Simulation summary

Sc₁₁Mg₉Zn₄ in No. 65 / r2SCAN / zz component of the Zn electric-field-gradient tensor in its principal axis system -1.92 ×10²¹ V/m² / quadrupole asymmetry parameter for zinc 0.58 / absolute value of the nuclear quadrupole coupling constant of zinc 5.65 MHz / highest Zn NQR frequency 1.60 MHz
CsTl(HF₂)₂ in No. 97 / r2SCAN / E(VB) − E(VB−1) 1.31 eV
Pr₄Ga₂O₉ in No. 14 / r2SCAN (remark: 4f levels left out) / calculated energy gap 4.13 eV
Cs₂Pb₂USe₆ in No. 12 / r2SCAN+rVV10 / nearest-neighbour U–Se distance 2.69 Å / nearest-neighbour Pb–Se distance 3.03 Å / nearest-neighbour Cs–Se distance 3.57 Å
MgHf₄Rh₅ in No. 123 / r2SCAN / Fermi-level DOS including spin-orbit effects 0.62 per eV per atom / cohesive energy E_c including the spin-orbit interaction 6.10 eV/atom
TlCmW2O8 in C2/c / r2SCAN / average Bader charge of Tl 0.85 e / Bader partial charge averaged over Cm sites 2.25 e / average Bader charge of W 3.07 e / average Bader charge of O -1.15 e
HfNiB4 in Pbam / r2SCAN / absorption cross section per unit volume of a small sphere in water from 400 to 700 nm 15 μm²/μm³ / absorption cross section per unit volume of a small sphere in water from 700 to 1350 nm 6.4 μm²/μm³
RbPb₂NpBr₈ in No. 10 / r2SCAN+rVV10 / site-projected magnetic moment of Np 3.75 Bohr magnetons